| Formula | Symmetry | Case | Functional | Result | experiment |
|---|---|---|---|---|---|
| Cr4AlB5 | Cmcm | - | r2SCAN | ρ<sub>calc</sub> 5.55 g/cc; signed distance to the hull of all other phases (positive above) 9 meV/atom; E<sub>coh</sub> 5.23 eV atom⁻¹; density of states at the Fermi level 0.34 per eV per atom | - |
| CdNbTa<sub>2</sub>P<sub>2</sub>S<sub>2</sub> | Pmn2<sub>1</sub>, orthorhombic | - | r2SCAN | ρ<sub>calc</sub> 7.87 g/cc; signed distance to the hull of all other phases (positive above) 41 meV/atom; E<sub>coh</sub> 5.51 eV atom⁻¹; density of states at the Fermi level 0.27 per eV per atom | - |
| AlGe<sub>14</sub>As | R3m, rhombohedral | - | r2SCAN | ρ<sub>calc</sub> 5.04 g/cc; signed distance to the hull of all other phases (positive above) 65 meV/atom; E<sub>coh</sub> 3.81 eV atom⁻¹; density of states at the Fermi level 0.02 per eV per atom | - |
| Cs2Y2Ti3O10 | P21/c | - | r²SCAN+U+rVV10 | ρ<sub>calc</sub> 5.24 g/cc; signed distance to the hull of all other phases (positive above) 11 meV/atom | - |
| Nb<sub>10</sub>Sc<sub>2</sub>Ba<sub>4</sub>O<sub>17</sub>F<sub>2</sub> | I4/mmm, tetragonal | - | r2SCAN | ρ<sub>calc</sub> 6.41 g/cc; signed distance to the hull of all other phases (positive above) 50 meV/atom; E<sub>coh</sub> 6.59 eV atom⁻¹; density of states at the Fermi level 0.19 per eV per atom | - |
| Na2NbSbO6 | R-3 | - | r2SCAN | ρ<sub>calc</sub> 5.08 g/cc; signed distance to the hull of all other phases (positive above) 16 meV/atom; E<sub>coh</sub> 5.07 eV atom⁻¹ | - |
| ordered Sr<sub>0.5</sub>Ca<sub>0.5</sub>O<sub>2</sub> | I4<sub>1</sub>/amd, tetragonal | - | r²SCAN+rVV10 | ρ<sub>calc</sub> 4.16 g/cc; signed distance to the hull of all other phases (positive above) 69 meV/atom; E<sub>coh</sub> 4.70 eV atom⁻¹ | - |
| sodium tin antimonide (NaSn<sub>2</sub>Sb<sub>2</sub>) | C2/m, monoclinic | - | r²SCAN+rVV10 | ρ<sub>calc</sub> 5.53 g/cc; E<sub>coh</sub> 2.93 eV atom⁻¹; density of states at the Fermi level 0.409 per eV per atom | - |
| ordered Mg<sub>0.75</sub>Cd<sub>0.25</sub>Te | P6<sub>3</sub>/mmc, hexagonal | - | r²SCAN+rVV10 | ρ<sub>calc</sub> 5.44 g/cc; signed distance to the hull of all other phases (positive above) 64 meV/atom; E<sub>coh</sub> 2.94 eV atom⁻¹ | - |
| silver niobium oxide (AgNbO<sub>3</sub>) | R-3, rhombohedral | - | r²SCAN+rVV10 | ρ<sub>calc</sub> 6.22 g/cc; signed distance to the hull of all other phases (positive above) 12 meV/atom; E<sub>coh</sub> 5.81 eV atom⁻¹ | AgNbO3 (perovskite type): density 6.782 g/cm³ (X-ray cell volume) |
| tantalum sulfide (Ta<sub>4</sub>S) | P4/nmm, tetragonal | - | r²SCAN+rVV10 | ρ<sub>calc</sub> 14.44 g/cc; signed distance to the hull of all other phases (positive above) 30 meV/atom; E<sub>coh</sub> 7.71 eV atom⁻¹; density of states at the Fermi level 0.63 per eV per atom | - |
| Al<sub>6</sub>Zn<sub>3</sub>SiP<sub>4</sub>Se<sub>8</sub> | P2, monoclinic | - | r2SCAN | ρ<sub>calc</sub> 3.83 g/cc; signed distance to the hull of all other phases (positive above) 26 meV/atom; E<sub>coh</sub> 3.74 eV atom⁻¹ | - |
| SrSi<sub>7</sub>N<sub>10</sub> | Pc, monoclinic | - | r2SCAN | ρ<sub>calc</sub> 3.32 g/cc; signed distance to the hull of all other phases (positive above) 16 meV/atom; E<sub>coh</sub> 5.89 eV atom⁻¹ | - |
| ordered Ba<sub>0.75</sub>Sr<sub>0.25</sub>O<sub>2</sub> | P2/c, monoclinic | - | r²SCAN+rVV10 | ρ<sub>calc</sub> 5.45 g/cc; signed distance to the hull of all other phases (positive above) 4 meV/atom; E<sub>coh</sub> 4.78 eV atom⁻¹ | - |
| KNa<sub>7</sub>GdGa<sub>5</sub>Ge<sub>6</sub>O<sub>24</sub>B<sub>2</sub>H<sub>8</sub> | P1, triclinic | - | r2SCAN | ρ<sub>calc</sub> 3.28 g/cc; signed distance to the hull of all other phases (positive above) 111 meV/atom; E<sub>coh</sub> 4.47 eV atom⁻¹ | - |
| intermetallic Sc<sub>4</sub>Ir<sub>3</sub>Hg<sub>3</sub> | P4/mmm, tetragonal | - | r2SCAN | ρ<sub>calc</sub> 11.94 g/cc; signed distance to the hull of all other phases (positive above) 14 meV/atom; E<sub>coh</sub> 4.66 eV atom⁻¹; density of states at the Fermi level 0.27 per eV per atom | - |
| Mn3Al4Cr2O12 | I41/amd | - | r2SCAN | ρ<sub>calc</sub> 4.46 g/cc; signed distance to the hull of all other phases (positive above) 1 meV/atom; E<sub>coh</sub> 5.84 eV atom⁻¹ | - |
| ordered Cs<sub>0.5</sub>Li<sub>0.5</sub>I | Cmc2<sub>1</sub>, orthorhombic | - | r²SCAN+rVV10 | ρ<sub>calc</sub> 4.15 g/cc; signed distance to the hull of all other phases (positive above) 0 meV/atom; E<sub>coh</sub> 2.91 eV atom⁻¹ | - |
| CsHf2Zr2N5 | R-3m | no spin | r²SCAN+rVV10 | ρ<sub>calc</sub> 8.90 g/cc; E<sub>coh</sub> 6.74 eV atom⁻¹; density of states at the Fermi level 0.188 per eV per atom | - |
| wurtzite BN | - | - | r2SCAN | ρ<sub>calc</sub> 3.49 g/cc; signed distance to the hull of all other phases (positive above) 78 meV/atom; E<sub>coh</sub> 6.79 eV atom⁻¹ | density 3.48 g/cm³ (wurtzite, 300 K); BN (phase not stated): cohesive energy 309 kcal/mol |
| yttrium silver telluride (YAg<sub>5</sub>Te<sub>4</sub>) | P-1, triclinic | - | r²SCAN+rVV10 | ρ<sub>calc</sub> 7.18 g/cc; signed distance to the hull of all other phases (positive above) 20 meV/atom; E<sub>coh</sub> 3.46 eV atom⁻¹ | - |
| Ag<sub>2</sub>BaSiTe<sub>4</sub> | I-42m, tetragonal | - | r²SCAN+rVV10 | ρ<sub>calc</sub> 5.88 g/cc; signed distance to the hull of all other phases (positive above) 16 meV/atom; E<sub>coh</sub> 3.54 eV atom⁻¹ | - |
| tantalum oxide (Ta<sub>3</sub>O<sub>2</sub>) | P4/mmm, tetragonal | - | r2SCAN | ρ<sub>calc</sub> 13.21 g/cc; signed distance to the hull of all other phases (positive above) 268 meV/atom; E<sub>coh</sub> 7.39 eV atom⁻¹; density of states at the Fermi level 0.52 per eV per atom | - |
| lanthanum beryllium antimonide (La<sub>3</sub>BeSb<sub>5</sub>) | P6<sub>3</sub>/mcm, hexagonal | treated as non-magnetic | r²SCAN+rVV10 | ρ<sub>calc</sub> 7.00 g/cc; E<sub>coh</sub> 4.21 eV atom⁻¹; density of states at the Fermi level 0.57 per eV per atom | - |
| Co<sub>4</sub>Cu<sub>3</sub>CsGe<sub>2</sub>O<sub>12</sub> | Amm2, orthorhombic | - | r²SCAN+U | ρ<sub>calc</sub> 5.53 g/cc; signed distance to the hull of all other phases (positive above) 6 meV/atom | - |
| zinc tungsten nitride (Zn<sub>3</sub>WN<sub>4</sub>) | Pmn2<sub>1</sub>, orthorhombic | - | r2SCAN | ρ<sub>calc</sub> 7.43 g/cc; signed distance to the hull of all other phases (positive above) -188 meV/atom; E<sub>coh</sub> 4.36 eV atom⁻¹ | - |
| Ti<sub>8</sub>C<sub>2</sub>N<sub>5</sub> | P4<sub>1</sub>2<sub>1</sub>2, tetragonal | - | r2SCAN | ρ<sub>calc</sub> 5.11 g/cc; signed distance to the hull of all other phases (positive above) 8 meV/atom; E<sub>coh</sub> 6.77 eV atom⁻¹; density of states at the Fermi level 0.30 per eV per atom | - |
| Pd2CuGa | P4/mmm | - | r2SCAN | ρ<sub>calc</sub> 10.45 g/cc; signed distance to the hull of all other phases (positive above) 17 meV/atom; E<sub>coh</sub> 4.21 eV atom⁻¹; density of states at the Fermi level 0.18 per eV per atom | - |
| palladium thallium antimonide (Pd<sub>4</sub>TlSb<sub>12</sub>) | Im-3, cubic | - | r2SCAN | ρ<sub>calc</sub> 7.95 g/cc; signed distance to the hull of all other phases (positive above) 14 meV/atom; E<sub>coh</sub> 3.10 eV atom⁻¹; density of states at the Fermi level 0.58 per eV per atom | - |
| intermetallic TaNi<sub>13</sub>Pd<sub>2</sub>Al<sub>4</sub> | P4<sub>2</sub>/m, tetragonal | - | r2SCAN | ρ<sub>calc</sub> 9.01 g/cc; signed distance to the hull of all other phases (positive above) 45 meV/atom; E<sub>coh</sub> 4.97 eV atom⁻¹; density of states at the Fermi level 0.57 per eV per atom | - |
| sodium niobium nitride (NaNbN<sub>2</sub>) | R-3m, rhombohedral | - | r2SCAN | ρ<sub>calc</sub> 5.02 g/cc; E<sub>coh</sub> 5.26 eV atom⁻¹ | - |
| barium ruthenium copper arsenide (Ba<sub>2</sub>Ru<sub>2</sub>Cu<sub>4</sub>As<sub>5</sub>) | I4/mmm, tetragonal | - | r2SCAN | ρ<sub>calc</sub> 7.09 g/cc; signed distance to the hull of all other phases (positive above) 42 meV/atom; E<sub>coh</sub> 4.13 eV atom⁻¹; density of states at the Fermi level 0.47 per eV per atom | - |